Simulation summary

Formula; Symmetry; Theory; Result
Dy6Ni2Sn; Immm; r2SCAN meta-GGA; "5d-projected local density of states at the Fermi level per eV per dysprosium atom 0.87; 3d-projected local density of states at the Fermi level per eV per nickel atom 0.40; 5s-projected local density of states at the Fermi level per eV per tin atom 0.035; 5p-projected local density of states at the Fermi level per eV per tin atom 0.27"
RhPt2; Immm; r2SCAN meta-GGA; "mean combined spin moment of each Rh atom and the polarization it induces 1.1 Bohr magnetons; mean combined spin moment of each Pt atom and the polarization it induces 0.43 Bohr magnetons"
Fr4CdBi2; R-3m; r2SCAN+rVV10; "average Bader volume per Fr atom 53.0 Å^3; average Bader volume per Cd atom 38.4 Å^3; average Bader volume per Bi atom 67.8 Å^3"
PaOSCl; R3m; r2SCAN+rVV10; "shortest Pa–O bond length 2.21 angstrom; shortest Pa–S bond length 2.75 angstrom; shortest O–Cl bond length 2.85 angstrom"